Computed values

Calculations on the band of the C-H stretch of CH2 bonded to C and N (the lower in wavenumber of 2 such; one mode per cell) at the reacting site before the step O-H* + O-Hf(NEtMe)3* → (O)2Hf(NEtMe)2* + HNEtMe (earlier: Hf(NEtMe)4 binds at O-H and loses NEtMe as HNEtMe) on amorphous SiO2 surface model (OH coverage = 4.1 nm⁻²) (1.5 nm² surface cell) with rev-vdW-DF2 (remark: not checked against measurements; one small patch, and a learned potential made the glass) yield an infrared intensity (per cell, field normal to the surface) of 22 km/mol.
With DFT (PBEsol), we obtain for the band of the Si-N stretch of NH2 bonded to Si (mixed with the motion of the slab's own bonds; 2 modes per cell) at the reacting site before the step N-H* + SiMe3(NMe2) → N-SiMe2(NMe2)* + CH4 on β-Si3N4(0001) with NH2 and NH coverages of 6.0 and 6.0 nm⁻² (1.5 nm² surface cell) (remark: not checked against measurements; rough, from few k-points) an infrared intensity (per cell, summed over both in-plane directions) of 190 km/mol.
With rev-vdW-DF2, we obtain for the band of the antisymmetric Mo-O stretch of O bonded to Mo (one mode per cell) at the reacting site after the step N-H* + MoO2Cl2 → N-MoO2Cl* + HCl on Si(100)-(2×1) with coadsorbed NH2 and H (one pair per dimer, all NH2 along one edge of the dimer row) (1.2 nm² surface cell) (remark: not checked against measurements; the product may have lower forms) an infrared intensity (per cell, field normal to the surface) of 31 km/mol.
Calculations on the band of the Al-O stretch of O bonded to Al and Mo (mixed with the Mo-O stretch of O bonded to Al and Mo; motion of the slab's own bonds; one mode per cell) at the reacting site after the step MoO2Cl2 → MoO2Cl* + Cl* on bare AlN(10-10) (0.9 nm² cell) with DFT (PBEsol) (remark: not checked against measurements; the product may have lower forms) yield an infrared intensity (per cell, field normal to the surface) of 12 km/mol.